We ran r2SCAN+rVV10 on Zn2Sn2Sb3As (C2) and found that its D_calc is 5.69 g/cm^3, its formation energy ΔEcp relative to the most competing phases is 11 meV per atom and its E_coh is 2.81 eV per atom. When ZnBeGe2N4 (Pc) is calculated with DD-RSH-CAM, the computed DD-RSH-CAM band gap is 4.61 eV.